First-principles data

Formula; Space group; Case; Method; Remark; Result
monoclinic HfO2; P2_1/c; point defect Ni(Hf), charge 0, spin 1, about C1 symmetry, nucleus: O with 1 Ni at 1.86 Å and 2 Hf at 2.05 to 2.12 Å, 1.86 Å from the atom with the most spin; HSE06; the ground state is unsure; "¹⁷O HFC principal value A_ii (lowest in magnitude) 2.61 MHz; ¹⁷O A-tensor eigenvalue of intermediate magnitude -5.58 MHz; ¹⁷O HFC principal value A_ii (greatest in magnitude) -8.20 MHz; core spin-polarisation contribution to A_iso(¹⁷O) -2.19 MHz"
the gas-phase dissociation Ga(tBu) → Ga + tBu; -; -; r2SCAN-D4//ωB97X-D3(BJ); not checked against measurements; bond dissociation energy D_0 1.92 eV
gaseous Ti(MeCp)Br3; -; name: tribromo(methylcyclopentadienyl)titanium; ωB97X-D3(BJ); -; "shortest Ti–C bond length (central atom to ligand) 2.313 Å; longest Ti–C distance from the central atom to a ligand 2.324 Å; r(Ti-Br) (center to ligand) 2.362 Å; min ∠Br-Ti-Br 103 degrees; max. bond angle Br-Ti-Br 104 degrees; Br-Ti-MeCp angle 115 degrees"
reaction CCCHCHCC* + O* → CCCHCCC* + OH* on the Mo(321) surface; -; -; harmonic transition-state theory on optB88-vdW//rev-vdW-DF2; "the same calculation in rev-vdW-DF2 missed its lab check on barriers; a much lower path may exist"; "lg(k_f/s⁻¹) at 200 °C, site-normalised, unit coverages -9.0; lg(k_f/s⁻¹) at 300 °C, site-normalised, unit coverages -5.2; lg(k_f/s⁻¹) at 400 °C, site-normalised, unit coverages -2.5; log10 of the reverse rate coefficient in s⁻¹ per surface site at 300 °C, for unit coverages of the reacting species 2.0"
solution-phase equilibrium [PtCl3(H2O)]⁻ ⇄ [PtCl3(OH)]²⁻ + H⁺ (solvent: water); -; -; PBE0-D3(BJ)/SMD//B3LYP-D4 with 12 explicit outer waters; "the same calculation in ωB97M-V/SMD missed its lab check; the method's mean absolute error on like measurements is 2.2 log units"; acidity constant pK_a at 25 °C 7.3
NH3 adsorbed on the clean Ru(10-10) surface; -; non-dissociative adsorption, θ = 1.09 nm⁻²; RPBE; -; shortest N(adsorbate)-Ru(surface) bond length 2.24 Å
breakdown of Rh(CO)2 already adsorbed on rhodium (211) into Rh(CO)* and CO*; -; -; r2SCAN+rVV10//rev-vdW-DF2; "the same calculation in rev-vdW-DF2 missed its lab check; the slab's lower magnetic state isn't used"; E_TS − E_IS, with the adsorbed reactant as initial state 0.20 eV
ZrO2(-111) (monoclinic, clean surface); -; C atom (bonded to 3 H and C) of intact adsorbed EtOH, adsorption density 0.75 nm⁻²; r2SCAN on r2SCAN+rVV10 geometries; -; "Bader atomic charge q(C) in the electronic ground state 0.03 e; final-state Bader charge of C, including the core-hole charge -1.09 e; core-hole-induced increase in the adsorbate's Bader electron count (overestimates CT) 0.10"
Si-terminated C49-TiSi2(021) slab (cell edges a < c < b) with adsorbed CH3Cl; -; -; rev-vdW-DF2; this method missed its lab check; "adsorption energy E_ads (negative = bound) -0.28 eV; formation energy w.r.t. CH4(g) + HCl(g) + H2(g) 0.56 eV"
interstitial H in amorphous In-Ga-Zn oxide (In:Ga:Zn = 2:3:1); -; 174-atom sample no. 7; r²SCAN; "a learned potential made the glass; the activation energy is too high, to judge by measurements"; long-range migration barrier from the lowest-energy site, charge state +1 1.35 eV
Al(CH3)2F* → Al(CH3)2* + F* on W(110); -; -; r2SCAN+rVV10//rev-vdW-DF2; the same calculation in rev-vdW-DF2 missed its lab check; transition-state level on the energy profile, with the gas-phase reactant as zero -1.58 eV
C2H6 adsorbed on the clean Ni(111) surface; -; non-dissociative adsorption, θ = 1.20 nm⁻²; r2SCAN+rVV10; this method missed its lab check; adsorption energy (negative if bound) -0.31 eV
the reaction SiH3OC(CF3)(CHC(CF3)(O))* → hfac* + SiH3* on Cu(111); -; hfac: hexafluoroacetylacetonate; harmonic transition-state theory on rev-vdW-DF2; "this method missed its lab check on barriers; it probably has a faster way to split"; "log10 k_f(200 °C) in s⁻¹ 7.7; log10 k_f(300 °C) in s⁻¹ 8.6; log10 k_f(400 °C) in s⁻¹ 9.2; log10 of the reverse rate coefficient in s⁻¹ per surface site at 300 °C, for unit coverages of the reacting species 8.0; log10 of the reactive sticking probability at 300 °C -3.3"
dissociation of SeH(SH) into Se(SH) and H in the gas phase; -; -; r2SCAN-D4//ωB97X-D3(BJ); not checked against measurements; bond dissociation energy D_0 2.73 eV
Cl-covered Si0.5Ge0.5(100)-(2×1) in which both atoms of every dimer carry one Cl each; -; reaction Cl* + SiH3Me → H* + SiH2MeCl (SiH3Me = methylsilane), in-plane cell area 1.22 nm²; optB88-vdW//r2SCAN+rVV10; "not checked against measurements; one random arrangement of the alloy"; "ΔE_rxn (separated reactants → adsorbed products) -0.37 eV; overall reaction energy, separated reactants to separated products -0.24 eV; energy of desorption of the volatile product 0.12 eV"
fluorinated β-Ga2O3(010), with 11.6 F per nm²; -; reaction Ga* + 3 F* + SiBr4(g) → Ga vacancy + GaF2Br(g) + SiFBr3(g) at a top Ga atom (originally bonded to 3 F and 2 O), 1.37 nm² cell; r2SCAN+rVV10; "this method missed its lab check on which materials etch; the surface is metastable, as it has a lower form"; ΔE_overall per atom removed 3.85 eV